Computed values

Q: What does PBEsol on HSE06 geometries give for interstitial Mn in diamond cubic Si (Fd-3m) (charge +1, spin 2, about C3v symmetry, nucleus: Si with 4 Si at 2.35 to 2.36 Å, 4.53 Å from the atom with the most spin, mean of 6 alike)?
A: The net spin on the atom (in its Voronoi cell) is 0.005 electrons.